hybrid DFT (HSE06) predicts that Sn$_2$Co$_4$Fe$_3$Mn$_5$Si$_2$ [I-42m, no. 121] (remark: doubtful: the cell isn't fully relaxed) has a computed electronic band gap of 0.00 eV.
DFT (r2SCAN) gives ordered ScSe$_{0.8}$S$_{0.2}$ [I4/m, no. 87] (remark: doubtful: the average over energy may be far from the value at the Fermi level itself, and can even change the other way) an average DOS within approximately ±0.4 eV of the Fermi level of 0.487 states/eV per atom.
TM predicts that the Au$_{Cu}$ defect in CuO [P4$_2$/mmc, no. 131] (sublattice concentration 1/16) (remark: doubtful: it includes the strain energy of another functional's geometry) has a substitutional energy of 1.37 eV.
PBEsol+DMFT gives the Sb$_{As}$ defect (site 3 of 3) in Ni$_3$PdSr$_2$As$_4$ [P-4m2, no. 115] (25% Sb doping) a maximum dynamically screened moment of a d shell in the paramagnetic state of 0.185 μ_B and a largest instantaneous d-shell magnetic moment of 1.007 μ_B.
DFT (r2SCAN) predicts that AuIr$_2$Y$_3$Mg$_3$ [P-62m, no. 189] has a computed electronic band gap of 0.00 eV.
DFT (r2SCAN) gives the F$_{N}$ defect (next to 3 Mo and 3 V) in Mo$_2$VTiN$_4$ [P-6m2, no. 187] (sublattice concentration 1/16) an average DOS within approximately ±0.4 eV of the Fermi level of 0.417 states/eV per atom.
r2SCAN-L predicts that AlPtCoTi [R3m, no. 160] has a highest spin moment of any atom of 1.473 μ_B.
optB88-vdW predicts that Ga$_3$PtBa [I4mm, no. 107] has an average DOS within approximately ±0.4 eV of the Fermi level of 0.494 states/eV per atom.
hybrid DFT (HSE06) predicts that the Na$_{Al}$ defect (site 1 of 2) in Al$_2$CaO$_4$ [P2$_1$/m, no. 11] (sublattice concentration 1/8) has a computed max. energy gap near E$_F$ of 4.890 eV, a computed gap between the highest occupied and lowest unoccupied levels of 0.179 eV, a net magnetic moment of the simulation cell (spin only) of 2 μ_B and a highest spin moment of any atom of 0.584 μ_B.
hybrid DFT (HSE06) predicts that InBi$_2$ScO$_6$ [R3, no. 146] has an enthalpy of formation of -1.86 eV atom⁻¹.
hybrid DFT (HSE06) gives the Va$_{Nb}$[0] defect (next to 4 Nb and 4 W) in WNb$_5$ [Cmmm, no. 65] (cell size N$_{atoms}$ = 24) an average DOS within approximately ±0.4 eV of the Fermi level of 0.975 states/eV per atom.
DFT (r2SCAN) predicts that MoTa$_4$Ti [P-1, no. 2] has an average DOS within approximately ±0.4 eV of the Fermi level of 1.085 states/eV per atom.